Task: estimate the DFT-PBEsol result for ordered In<sub>0.5</sub>Ga<sub>0.5</sub>Sb (No. 25).
Answer: softest optical mode frequency at q = 0 (negative if unstable) 30.96 cm-1

Q: What does AM05 give for Bi1 Cd1 I1 O2 (No. 107)?
A: The average volume per atom is 21 Å³/atom.